bare W(110) versus amorphous SiO2 with 4.1 OH per nm², initial uptake of methoxo(methyl)bis(methylcyclopentadienyl)hafnium after the inhibitor acetic acid (100 Pa; a full layer wherever it stays), precursor at 10 Pa by transition-state theory on r2SCAN+rVV10 (no better than guessing on published processes) (remark: this method missed its lab check on sticking probabilities; first steps on ideal surfaces, not a film's selectivity; one patch of a glass that a learned potential made; the reference surface relaxed to a lower form; the slab has a lower form; this approach missed its lab check on selectivity; uptake on SiO2 may be too low; uptake on W(110) is rough) -> log10 of the ratio of the uptake rate on W(110) to that on SiO2 at 150 °C -38.0, log10 of the ratio of the uptake rate on W(110) to that on SiO2 at 250 °C -30.9